DFT results

Task: estimate the r2SCAN+rVV10 result for Rb3OI (P63/mmc).
Answer: volume 34 Å³/atom